Q: What does HSE06@PBE give for the (10-10) surface of ZnTe (P6422) (9.9 Å film)?
A: The calculated minimum vertical band gap is 1.599 eV.
When bulk ZnTe (F-43m) is measured, the band gap is 2.26 eV (298 K).

Q: What does PBE give for the (100) facet of cotunnite-type CaH2 (11.8 Å thick)?
A: The calculated minimum vertical band gap is 3.441 eV.

Task: estimate the LDA result for a nanosheet of InGa5Te6 (Cm) (1L).
Answer: calculated minimum vertical band gap 1.366 eV

Task: estimate the r²SCAN result for a (001)-oriented slab of SrS (roughly 9 angstroms thick).
Answer: calculated minimum vertical band gap 2.878 eV